First-principles data

Q: What does r2SCAN+rVV10 give for KZnP in P63/mmc?
A: The low-frequency dielectric constant is 10.1.

Q: What does HSE give for TeO<sub>2</sub> (tellurium dioxide) in P6<sub>2</sub>, no. 171?
A: The low-frequency dielectric constant is 44.7.
When TeO2 (paratellurite, P41212) is measured, the static permittivity is 23.44 (single crystal, 300 K).

Q: What does r²SCAN give for Ca<sub>2</sub>SbO<sub>3</sub>(OH)<sub>3</sub> in P6<sub>3</sub>cm, no. 185?
A: The low-frequency dielectric constant is 7.0.

Q: What does r²SCAN give for CsLaF<sub>4</sub> in P4/mmm, no. 123?
A: The low-frequency dielectric constant is 8.2.

Task: estimate the r²SCAN result for Ba<sub>2</sub>Bi<sub>2</sub>O<sub>2</sub>S<sub>3</sub> in C2/m, no. 12.
Answer: low-frequency dielectric constant 86.9

Task: estimate the r²SCAN result for BaGa12O19 in P63mc.
Answer: low-frequency dielectric constant 13.4

Task: estimate the r²SCAN result for Nd<sub>2</sub>WO<sub>6</sub> (neodymium oxytungstate) in P2<sub>1</sub>2<sub>1</sub>2<sub>1</sub>, no. 19.
Answer: low-frequency dielectric constant 18.1

Task: estimate the r2SCAN+rVV10 result for K2MgBr4 in I4/mmm.
Answer: low-frequency dielectric constant 10.6

Task: estimate the r²SCAN result for Na<sub>2</sub>TlBi in Fm-3m, no. 225.
Answer: low-frequency dielectric constant 351.9

Q: What does r²SCAN give for CaO<sub>2</sub> (calcium peroxide) in C2/c, no. 15?
A: The low-frequency dielectric constant is 8.3.

Task: estimate the r2SCAN+rVV10 result for LaBiO<sub>2</sub>Se in Cmcm, no. 63.
Answer: low-frequency dielectric constant 30.5

Q: What does HSE give for Bi<sub>2</sub>ScGaO<sub>6</sub> in R3, no. 146?
A: The low-frequency dielectric constant is 29.2.

Q: What does r2SCAN+rVV10 give for BaY<sub>2</sub>Se<sub>4</sub> in Pnma, no. 62?
A: The low-frequency dielectric constant is 14.2.

Task: estimate the r2SCAN+rVV10 result for HgCdS2 in Ibam.
Answer: low-frequency dielectric constant 9.9

Q: What does GGA-PBEsol give for RbTi<sub>2</sub>N<sub>3</sub> in P-3m1, no. 164?
A: The low-frequency dielectric constant is 100.8.

Task: estimate the r²SCAN result for PbZrO3 in R3c.
Answer: low-frequency dielectric constant 58.1
As measured, PbZrO3 (Pbam) has a static permittivity of 200.